Calculated properties

With LDA, we obtain for a neutral Pt-on-Au antisite in Sc4Pt2AuAg in R-3m (32-atom cell, from the pure elements) (remark: doubtful: it includes the strain energy of another functional's geometry) a ΔE$_f$ of -0.74 eV. With r2SCAN+SOC, we obtain for a (100) slab of LaCuZnGa$_2$ in I$\bar{4}$m2, no. 119 (d$_{slab}$ = 4.3 Å) a γ$_{surf}$ of 1.31 J/m^2. With SevenNet-l3i5 (machine-learned potential), we obtain for Sn substituting for Ga in CuCd2GaS4 in Cm (1 in 4) an energy of substitution of 0.94 eV. With PBEsol, we obtain for CsNa$_2$Bi in P$\bar{3}$m1, no. 164 a second-order elastic constant C$_{44}$ of 6.78 GPa, a Hill-averaged Poisson ratio of 0.236, an aggregate compressional wave velocity V$_P$ of 2.256 km s⁻¹, a v$_t$ (polycrystal) of 1.327 km s⁻¹ and a Debye temperature from elastic constants of 129.9 K. With PBEsol, we obtain for neutral interstitial O in NaAuO$_2$ (sodium aurate) in P2$_1$/m, no. 11 (32-atom cell, μ$_i$ = μ$_i$(pure element)) a ΔE$_f$ of 0.71 eV. With r2SCAN, we obtain for a neutral Al-on-Lu antisite in LuCuAl in P31m (27-atom cell, from the pure elements) a ΔE$_f$ of 1.32 eV. With HSE06, we obtain for P incorporated on the O sublattice (3-fold site) in sodalite-type tetracalcium trialuminate (substituted fraction x = 1/26) a computed largest gap near E$_F$ of 2.518 eV, a computed E$_{LUMO}$ − E$_{HOMO}$ of 2.518 eV, a net spin magnetic moment per cell of 1 μB and a maximum atom-resolved spin moment of 0.452 μB. Calculations on vanadium incorporated on the Sn sublattice in A15 Ta$_3$Sn (substituted fraction x = 1/8) with r2SCAN-L yield a mean density of states in a window of roughly ±0.4 eV centred on E$_F$ of 0.935 states/eV per atom.